DFT results

Task: estimate the r2SCAN result for the (101) facet of AgY5 (No. 123) (13.6 Å slab).
Answer: γ_surf 1.2 J/m2

Task: estimate the LAK result for Al4PtSi (No. 123).
Answer: density of states within about 0.4 eV of the Fermi energy 0.261 states/eV per atom

Q: What does r2SCAN+SOC give for a neutral Cu interstitial (Cu_{i}) in Cu3Ga4InY2 (No. 115) (30-atom cell, μi = μi(pure element)) (remark: doubtful: it includes the strain energy of another functional's geometry)?
A: The ΔEf is 1.4 eV.

Task: estimate the HSE06 result for the (110) facet of CuFePd2 (No. 123) (3.8 Å slab).
Answer: largest local spin magnetic moment μ_spin 3.539 μ_B

Q: What does HSE06 give for Cs incorporated on the Rb sublattice (CsRb) in ordered Rb0.5K0.5C (No. 62) (sublattice concentration 1/8)?
A: The lattice parameter along the a axis is 7.954 Å, the lattice parameter b is 5.774 Å, the c-axis lattice parameter is 9.023 Å, the ⟨d⟩ from the doped site to its 6 NNs is 3.394 Å and the volume change per atom is 0.972 %.

Q: What does vdW-DF2 give for Nb5Te4 (No. 87)?
A: The density of states within about 0.4 eV of the Fermi energy is 0.668 states/eV per atom.

Q: What does SevenNet-0 (machine-learned potential) give for neutral Sb on the Au site (SbAu) (next to 1 Ga, 4 Sb and 1 Sn) in Au4GaSb2Sn (No. 139) (32-atom cell, μi = μi(pure element))?
A: The ΔEf is 0.1 eV.

Task: estimate the r2SCAN result for Sb substituting for Te (site 1 of 2) in Hf4SnSe8Te2 (P3m1) (1 in 6) (remark: doubtful: it includes the strain energy of another functional's geometry).
Answer: substitutional energy 1.6 eV

Task: estimate the r2SCAN+rVV10 result for the (100) surface of RaSr2F6 (I4/mmm) (6.3 Å film).
Answer: electron affinity 0.7 eV

Task: estimate the PBEsol result for AlSbTe3 (No. 2).
Answer: volume 35 Å^3/atom

Q: What does r2SCAN+D3(BJ)-ATM give for a neutral P-site vacancy (VP) (site 1 of 2) in AlAs4Ga5P2 (No. 25) (24-atom cell, μi = μi(pure element))?
A: The ΔEf is 3.4 eV.

Q: What does r2SCAN+D3(BJ)-ATM give for a neutral S-site vacancy (VS) (site 5 of 8) in a sheet of HfNbS8Sn2 (36-atom cell, μi = μi(pure element))?
A: The ΔEf is 2.4 eV.

Task: estimate the WC result for a neutral Si interstitial (Si_{i}) in Ag2SiTe3 (No. 14) (periodic cell with 24 atoms).
Answer: theoretical electronic gap between occupied and empty levels 0.085 eV

Q: What does revTPSS give for the (010) facet of scotlandite (O3PbS) (5.3 Å slab) (remark: doubtful: it includes the strain energy of another functional's geometry)?
A: The γ_surf is 0.3 J/m2.

Q: What does WC give for Cr incorporated on the Al sublattice (CrAl) in pseudobrookite-type Al2O5Ti (25% Cr-doped)?
A: The total magnetic moment per cell is 3 μ_B and the largest local spin magnetic moment μ_spin is 2.588 μ_B.

Q: What does HSE06 give for Au5Ag2Zn5 (C2/m)?
A: The density of states within about 0.4 eV of the Fermi energy is 0.248 states/eV per atom.

Q: What does BEEF-vdW give for the (001) surface of Ti2Sn (I4/mmm) (13.5 Å film)?
A: The density of states within about 0.2 eV of the Fermi energy is 1.917 states/eV per atom.

Q: What does HSE12s give for a neutral Ca-site vacancy (VCa) (2-fold site) in Ca4Ir (No. 221) (periodic cell with 40 atoms)?
A: The density of states within about 0.4 eV of the Fermi energy is 0.530 states/eV per atom.

Q: What does HISS give for the (100) facet of BaMgO2 (No. 129) (9.8 Å slab)?
A: The electron affinity is 1.0 eV.

Q: What does HSE12s give for a neutral Au-site vacancy (VAu) (site 3 of 5) in Au5Ca4Si3 (No. 8) (periodic cell with 36 atoms) (remark: doubtful: the average over energy may be far from the value at the Fermi level itself, and can even change the other way)?
A: The density of states within about 0.4 eV of the Fermi energy is 0.262 states/eV per atom.

Task: estimate the SevenNet-l3i5 (machine-learned potential) result for ordered Sn0.5Ge0.5Se0.5Te0.5 (No. 160).
Answer: bulk modulus K 34 GPa

Q: What does MACE-MPA-0 (machine-learned potential) give for InO7ScSi2 (No. 5)?
A: The volume is 12 Å^3/atom.

Task: estimate the r2SCAN result for the (110) facet of BiCaCu (No. 216) (9.3 Å slab) (remark: doubtful: it includes the strain energy of another functional's geometry).
Answer: γ_surf 0.8 J/m2

Q: What does mBEEF give for the (010) facet of HfRuSi (No. 62) (4.0 Å slab) (remark: doubtful: it includes the strain energy of another functional's geometry)?
A: The γ_surf is 2.5 J/m2.